[r²SCAN] Cr at the bcc-Mo Σ17 (530)[001] symmetric tilt grain boundary, replacing Mo at the most compressed boundary site, coverage of one solute atom per 0.87 nm² (remark: this method missed its lab check): segregation energy ΔE_seg from a bulk Mo substitutional site (negative if bound) = -0.42 eV
[r²SCAN] copper at the coincidence-lattice interface between the (001) faces of Mo and TiN, Mo-site substitutional solute 1.6 Å off the interface plane, 1 solute per 0.79 nm², 8:9 surface-cell ratio, 45° in-plane rotation, TiN under -0.7% and -0.7% strain (remark: not checked against measurements; an idealized interface, with no sites tried inside the TiN): segregation energy ΔE_seg from a bulk Mo substitutional site (negative if bound) = -0.85 eV